Calculated properties

Task: estimate the LAK on r²SCAN geometries result for bulk GaAs (F-43m) in which Zr substitutes for 6.25% of the Ga (N_Zr = 1.4×10²¹ cm⁻³) (periodically doped with neutral impurities, r2SCAN cell parameters from before doping, excluding SOC) (remark: not checked against measurements).
Answer: mean energy of the lowest Zr d minority-channel level in the conduction band above the VB edge 2.43 eV, E_min(Zr d, minority spin, CB) − E_VBM 1.86 eV, top of the lowest minority-spin Zr d level in the conduction band above the valence band edge 3.29 eV, occupation of the lowest Zr d level in the conduction band in the minority-spin channel 0.0 % and localisation on the Zr atom of the lowest minority-spin Zr d band in the conduction band 42 %